transition-state theory on r2SCAN+rVV10 gives GeH4 adsorbed on amorphous Si2N2O surface terminated with 1.7 NH2, 3.4 OH and 3.4 NH groups per nm² (surface cell area 1.18 nm², p = 10 Pa) (remark: not checked against measurements; one patch of a glass that a learned potential made; the slab has a lower form) a log10(equilibrium coverage) of the molecularly adsorbed species at 250 °C, as a fraction of sites and with reactions neglected of -8.1.
ωB97M-V/SMD//B3LYP-D4 with no outer waters predicts that aqueous-phase [Ni(C6H5O3)(H2O)4]+ (octahedral, triplet, ligand bound by 1 carbonyl O and 1 phenolic O; ligand, in any protonation state: maltolate) has a HOMO level of -8.096 eV, a lowest unoccupied molecular orbital (LUMO) energy (state may be diffuse) of 0.510 eV, a continuum-model energy of solvation of -285.5 kJ mol⁻¹ and a μ (center-of-mass origin) of 6.33 D.
PBE0-D3(BJ)//ωB97X-D3(BJ) gives the gas-phase dissociative ionization e⁻ + NbOCl2 → NbOCl⁺ + Cl + 2 e⁻ (remark: not checked against measurements) a thermochemical reaction threshold ΔE(0 K) of 12.71 eV.
HSE06 predicts that interstitial O in amorphous In-Ga-O with an In/Ga atomic ratio of 1/1 (at a site where it rests at charge 0 as a peroxide ion, with O bonded to In at 2.24 Å, In at 2.39 Å, In at 2.63 Å, and O bonded to In at 2.13 Å, In at 2.17 Å, Ga at 2.34 Å) (remark: a learned potential made the glass; not checked against measurements, and a related check on crystals missed; a single hole may be bound too weakly; one site in one model; a lower form of another sort isn't counted) has a transition level ε(0/-1) measured down from the CBM of 0.63 eV, a transition level ε(-1/-2) measured down from the CBM of 1.56 eV, a transition level ε(0/-1) measured from the VBM of 1.92 eV and a transition level ε(-1/-2) measured from the VBM of 0.99 eV.
PBEsol on r2SCAN+rVV10 geometries gives a free-standing (001) film of 6 cation layers cut from monoclinic (P21/c) HfO2 (2×1 cell, bare, doped with 1 Si for Hf per 53 Å² cell, dopants in the second cation layer) (remark: the same calculation in r2SCAN+rVV10 missed its lab check) a segregation energy, E(Si at this site) − E(Si at slab center) of -0.423 eV per Si.
HSE06//r2SCAN+rVV10 predicts that the removal of one surface atom as GaF3(g) on pristine GaN(10-10) after adsorption of 6.1 HF/nm² (lateral cell area of 0.99 nm²) (remark: not checked against measurements; an upper bound) has an energy required for removal at the least strongly held site found, any ligands being taken from the surface of 6.49 eV.
r2SCAN+rVV10 gives indium- and niobium-codoped Hf0.5Zr0.5O2, space group Pbcn (No. 60), cation-site fractions 12.5% In and 12.5% Nb (no applied stress, one SQS realization with cell contents Hf12Zr12In4Nb4O64) (remark: not checked against measurements) a calculated energy gap (counting any defect levels) of 3.9 eV.
r2SCAN on r2SCAN+rVV10 geometries predicts that the reaction Mg-O + HF → Mg-F + H-O of one molecule with one Mg-O bond in amorphous MgSiO3 (at one 3.05 Å bond picked as typical, with the attacked Mg bonded to 5 O, and the leaving O to 2 Si at angles of 77° and 149° to the bond) (remark: barely checked against measurements; a learned potential made the glass; other bonds change too; probably about 0.2 eV too low, to judge by coupled cluster on molecules; the search is unsure in glasses with a metal; the attacked bond doesn't fully break; counted from a lower form of the glass) has an E(TS) − E(free molecule) − E(empty glass) of 0.59 eV.
transition-state theory on optB88-vdW//r2SCAN+rVV10 predicts that HfI4 adsorbed on a full inhibitor layer of butanethiol (bound by BuSH → C4H9* + S* + ½ H2; 2.7 per nm²), less one molecule per cell, on bare W(110) (1.48 nm² cell) (remark: not checked against measurements; with estimated vibrations) has an Arrhenius Ea for molecular desorption at 250 °C of 3.19 eV, a base-10 logarithm of the rate constant for desorption of the intact molecule in s⁻¹ at 150 °C of -19.2, a base-10 logarithm of the rate constant for desorption of the intact molecule in s⁻¹ at 250 °C of -11.9 and a base-10 logarithm of the rate constant for desorption of the intact molecule in s⁻¹ at 350 °C of -7.0.
LAK on r2SCAN geometries gives a Ga atom (neighbours O at 1.81, 1.85 and 1.87 Å; H at 1.62 Å; nearest metal Zn at 2.71 Å; 1.62 Å from the defect) at an O vacancy holding two H (charge +2; as one H on metal and a hydroxyl; the missing O was bonded to 2 In and 1 Ga; nearest metals Ga at 1.7 Å, In at 2.0 Å, In at 2.3 Å, In at 3.6 Å and Zn at 4.6 Å) in low-density a-InGaZnO4 (ρ = 4.75 g/cm³) (remark: such values missed their lab check; a learned potential made the glass) a ⁷¹Ga NMR quadrupolar coupling parameter C_Q of 12.2 MHz and an asymmetry parameter η of the electric field gradient tensor of 0.80.
ωB97M(2)//PBE0-D3(BJ) predicts that the gas-phase reaction HfF4(PH3) → HfF4 + PH3 (remark: not checked against measurements) has an enthalpy of bond dissociation at 298 K of 42.3 kJ mol⁻¹.
r2SCAN+rVV10 predicts that the etch step (*Si)Si(OH)3 → *Si(OH) + Si(OH)2(g) (Si(OH)2 leaving) on Si(111):H (1 H per top Si) (periodic slab with a lateral area of 1.15 nm²) has a final-state length of the newly formed Si–O bond of 1.66 Å.